Y<sub>2</sub>MoO<sub>6</sub>(100) deposited on AlGaN<sub>2</sub>(100) [wurtzite (11-20)] was studied in r2SCAN+rVV10, where its work of separation equals 2.97 J/m², its shortest distance across equals 1.75 Å and its interface dipole equals -0.58 eV.
Within r2SCAN+rVV10, Pm-3m RbMnF3(100) on C2/c Ba2ZnO3(001) is found to have a work of separation of 0.95 J/m², a shortest distance across of 1.94 Å and an interface dipole of 0.62 eV.
Within r2SCAN+rVV10, ThO<sub>2</sub>(111) deposited on La<sub>2</sub>Si<sub>2</sub>O<sub>7</sub>(001) is found to have a work of separation of 0.90 J/m², a shortest distance across of 2.31 Å and an interface dipole of -0.54 eV.
MgO(100) deposited on Sr<sub>4</sub>As<sub>2</sub>O(001) was studied in r2SCAN+rVV10, where its work of separation equals 0.58 J/m², its shortest distance across equals 2.62 Å and its interface dipole equals -0.39 eV.
Within r2SCAN+rVV10, the Ca(111)/β-YF3-type YF<sub>3</sub>(010) interface (remark: this method failed its lab check) is found to have a work of separation of 0.61 J/m², a work of adhesion (at most twice the metal's surface energy) of 0.61 J/m² and a contact angle of 85 degrees.
the RuAl(110)/CrB-type TaB(111) interface was studied in r2SCAN+rVV10, where its work of separation equals 4.50 J/m², its work of adhesion (at most twice the metal's surface energy) equals 4.50 J/m², its contact angle equals 48 degrees and its spacing equals 1.79 Å.
the Sn(100)/TiO<sub>2</sub>(001) (anatase type) interface was studied in r2SCAN+rVV10 (remark: this method failed a lab check: a work of adhesion's change between two substrates), where its work of separation equals 0.67 J/m², its work of adhesion (at most twice the metal's surface energy) equals 0.67 J/m² and its contact angle equals 82 degrees.
Zn<sub>2</sub>SnO<sub>4</sub>(101) [spinel (111)] deposited on MgSiAs<sub>2</sub>(100) was studied in r2SCAN+rVV10, where its work of separation equals 2.23 J/m², its shortest distance across equals 1.70 Å and its interface dipole equals -1.92 eV.
SrSn<sub>2</sub>As<sub>2</sub>(0001) deposited on InSe(0001) [P-6m2] was studied in r2SCAN+rVV10 (remark: this method failed a lab check: work of separation), where its work of separation equals 0.30 J/m².
Within r2SCAN+rVV10, SnO(001) deposited on InN(11-20) is found to have a work of separation of 0.63 J/m², a shortest distance across of 2.19 Å and an interface dipole of -0.47 eV.
KNdTe<sub>2</sub>(10-11) deposited on Ag<sub>2</sub>ZnSiO<sub>4</sub>(010) was studied in r2SCAN+rVV10, where its work of separation equals 0.88 J/m², its shortest distance across equals 2.36 Å and its interface dipole equals -0.83 eV.
Within r2SCAN+rVV10, TiB(210) deposited on TaNi<sub>3</sub>(010) is found to have a work of separation of 5.53 J/m², a shortest distance across of 1.89 Å and a contact potential of -0.48 eV.
LuRh<sub>2</sub>(100) deposited on Ta<sub>3</sub>N<sub>5</sub>(110) was studied in r2SCAN+rVV10 (remark: this method failed a lab check: work of separation), where its work of separation equals 2.93 J/m².
Rh(001) on SrO-ended SrTiO3(001) (cubic perovskite structure) was studied in r2SCAN+rVV10 (remark: this method failed a lab check: a work of adhesion's change between two substrates), where its work of separation equals 1.22 J/m², its work of adhesion (at most twice the metal's surface energy) equals 1.22 J/m² and its contact angle equals 127 degrees.
ScAl<sub>3</sub>C<sub>3</sub>(10-10) deposited on InGaN<sub>2</sub>(010) [wurtzite (10-10)] was studied in r2SCAN+rVV10, where its work of separation equals 1.92 J/m², its shortest distance across equals 1.90 Å and its interface dipole equals -0.12 eV.
Within r2SCAN+rVV10, NbO(110) deposited on ZnSnAs<sub>2</sub>(110) (remark: this method failed a lab check: work of separation) is found to have a work of separation of 2.14 J/m².
Within r2SCAN+rVV10, Bi<sub>2</sub>GeO<sub>5</sub>(110) deposited on CaZrO<sub>3</sub>(100) is found to have a work of separation of 1.61 J/m², a shortest distance across of 2.07 Å and an interface dipole of -0.65 eV.
Within r2SCAN+rVV10, ScNbO<sub>4</sub>(010) deposited on MgCN<sub>2</sub>(01-12) is found to have a work of separation of 1.01 J/m², a shortest distance across of 2.13 Å and an interface dipole of 0.24 eV.
Pnnm RuAs2(010) on Pnma BaCl2(001) was studied in r2SCAN+rVV10, where its work of separation equals 0.37 J/m², its shortest distance across equals 2.63 Å and its interface dipole equals 0.73 eV.
the Zn(0001)/rock salt-type HfC(001) interface was studied in r2SCAN+rVV10, where its work of separation equals 1.70 J/m², its work of adhesion (at most twice the metal's surface energy) equals 1.15 J/m², its contact angle equals 0 degrees and its spacing equals 2.52 Å.
Fm-3m TiC(100) on I4/mmm La2O2Te(103) was studied in r2SCAN+rVV10 (remark: this method failed a lab check: work of separation), where its work of separation equals 0.92 J/m².
Co(0001) on PbO(001) (litharge structure) was studied in r2SCAN+rVV10 (remark: this method failed a lab check: a work of adhesion's change between two substrates), where its work of separation equals 0.90 J/m², its work of adhesion (at most twice the metal's surface energy) equals 0.90 J/m² and its contact angle equals 130 degrees.
Fm-3m LaSe(100) on P-6m2 NbN(10-10) was studied in r2SCAN+rVV10, where its work of separation equals 1.96 J/m², its shortest distance across equals 2.42 Å and its contact potential equals -3.29 eV.
Within r2SCAN+rVV10, LaP(100) deposited on Na<sub>2</sub>Te(111) is found to have a work of separation of 0.58 J/m², a shortest distance across of 2.80 Å and an interface dipole of 0.75 eV.